compound, space group, system, functional, remark, result
N₂Rb, I4/mmm, +1.5% biaxial strain in the (100) plane, PET-OMat-S (machine-learned potential), -, E_strained − E_unstrained 1.230 meV/atom; mean in-plane stress (negative in compression) 0.546 GPa
SSeZr, -, "nanosheet, +0.5% biaxial strain in its plane", SevenNet-l3i5+D3(BJ) (machine-learned potential), -, E_strained − E_unstrained 0.494 meV/atom; mean in-plane 2D stress (positive = tensile) 0.395 N/m
Ba₂O₆SnTi, P4/mmm, +1.5% biaxial strain in the (001) plane, rigid-ion Morse (force field), -, E_strained − E_unstrained 4.695 meV/atom; mean in-plane stress (negative in compression) 3.640 GPa
Ge₂Sc₂Te₅, P3̄m1, +4.5% biaxial strain in the (0001) plane, rev-vdW-DF2, -, E_strained − E_unstrained 27.50 meV/atom; mean in-plane stress (negative in compression) 3.239 GPa
AgCuIn₄, I422, "+3% uniaxial strain along [001], other dimensions held", vdW-DF-C09, doubtful, E_strained − E_unstrained 4.796 meV/atom
O₆Sr₂WZn, P2₁/c, +0.75% biaxial strain in the (001) plane, PET-OMat-S (machine-learned potential), -, E_strained − E_unstrained 0.652 meV/atom; mean in-plane stress (negative in compression) 1.067 GPa
ordered Ta₀.₅Nb₀.₅SeSI₂, -, "nanosheet, +0.75% uniaxial strain in its plane, at right angles to a shortest lattice vector", GGA-PBEsol, -, E_strained − E_unstrained 0.212 meV/atom; uniaxial membrane stress (negative in compression) 0.305 N/m
CdHgIn2Al2O8, Pm, "-2.4% biaxial strain in the (001) plane, other dimensions held", PET-OMAD-S (machine-learned potential), -, E_strained − E_unstrained 15.37 meV/atom; mean in-plane stress (negative in compression) -8.779 GPa
ordered Ge₀.₆₂₅Si₀.₃₇₅, P3m1, +0.5% uniaxial strain along [11-20], GFN1-xTB (tight binding), -, E_strained − E_unstrained 0.191 meV/atom; uniaxial stress (tension positive) 0.512 GPa
ordered ZnS₀.₅Se₀.₅, P3m1, -1.5% biaxial strain in the (0001) plane, Stillinger-Weber (force field), -, E_strained − E_unstrained 4.303 meV/atom; mean in-plane stress (negative in compression) -2.227 GPa
ordered InP₀.₆₂₅As₀.₃₇₅, Pm, +1.6% uniaxial strain along [100], PET-OMAD-S (machine-learned potential), -, E_strained − E_unstrained 2.078 meV/atom; uniaxial stress (tension positive) 1.573 GPa
O₉Pb₃TiZr₂, Pm, -2% biaxial strain in the (001) plane, GGA-PBEsol, -, E_strained − E_unstrained 4.147 meV/atom; mean in-plane stress (negative in compression) -2.083 GPa
ScInN2, C2/m, +1.6% uniaxial strain along [001], SevenNet-l3i5+D3(BJ) (machine-learned potential), -, E_strained − E_unstrained 2.168 meV/atom; uniaxial stress (tension positive) 3.608 GPa
ordered Ba₀.₅Sr₀.₅Sb₂O₆, P2/m, +2.25% uniaxial strain along [100], MACE-MPA-0 (machine-learned potential), -, E_strained − E_unstrained 3.858 meV/atom; uniaxial stress (tension positive) 3.547 GPa
Heusler AgAuZn₂, -, +2.4% biaxial strain in the (001) plane, BLYP, doubtful, E_strained − E_unstrained -2.827 meV/atom
orthorhombic GeNi, -, "+2% uniaxial strain along [010], other dimensions held", PET-OMAD-S (machine-learned potential), -, E_strained − E_unstrained 3.018 meV/atom; uniaxial stress (tension positive) 3.624 GPa
ordered Hf₀.₅Zr₀.₂₅Ti₀.₂₅N, P2/m, +2% biaxial strain in the (100) plane, GGA-PBEsol, doubtful, E_strained − E_unstrained 13.17 meV/atom
3C-CSi, -, +2% uniaxial strain along [001], Tersoff (force field), -, E_strained − E_unstrained 4.824 meV/atom; uniaxial stress (tension positive) 7.688 GPa
AlSb, F-43m, +0.8% uniaxial strain along [110], r2SCAN+rVV10, -, E_strained − E_unstrained 0.484 meV/atom; uniaxial stress (tension positive) 0.667 GPa
Ba₂I₂O, Cmmm, +1% uniaxial strain along [010], GGA-PBE, -, E_strained − E_unstrained 0.198 meV/atom; uniaxial stress (tension positive) 0.208 GPa
defect chalcopyrite CdGa₂Te₄, -, +1% biaxial strain in the (100) plane, PET-OMAD-S+D3(BJ) (machine-learned potential), -, E_strained − E_unstrained 1.002 meV/atom; mean in-plane stress (negative in compression) 0.527 GPa
HfZr2TiN4, Pmm2, +0.75% uniaxial strain along [100], PET-MAD-S 1.6 (machine-learned potential), -, E_strained − E_unstrained 0.592 meV/atom; uniaxial stress (tension positive) 2.209 GPa
S₂Zr, -, "nanosheet, +2% biaxial strain in its plane", GFN1-xTB (tight binding), -, E_strained − E_unstrained 6.505 meV/atom; mean in-plane 2D stress (positive = tensile) 1.212 N/m
ordered Sn₀.₆₂₅Si₀.₃₇₅, P3m1, +0.75% biaxial strain in the (0001) plane, GFN1-xTB (tight binding), -, E_strained − E_unstrained 0.892 meV/atom; mean in-plane stress (negative in compression) 0.628 GPa